Simulation summary

## hexagonal Ir<sub>3</sub>Ni<sub>3</sub>TaW (space group P-6m2, hexagonal)
r²SCAN results
volume per atom: 13 A^3/atom